Calculated properties

[binary-encounter-Bethe (BEB) theory on G0W0 levels//ωB97X-D3(BJ)] gaseous F2, name: fluorine (remark: not checked against measurements): 20 eV total electron ionisation (EI) cross-section = 0.194 Å², 30 eV total electron ionisation (EI) cross-section = 0.952 Å², 50 eV total electron ionisation (EI) cross-section = 1.88 Å², 70 eV total electron ionisation (EI) cross-section = 2.33 Å², 100 eV total electron ionisation (EI) cross-section = 2.58 Å², 200 eV total electron ionisation (EI) cross-section = 2.47 Å²